Computed values

We ran LAK on YPd2P2 (space group P4/mmm) and found that its cell volume per atom is 17 Å3/atom.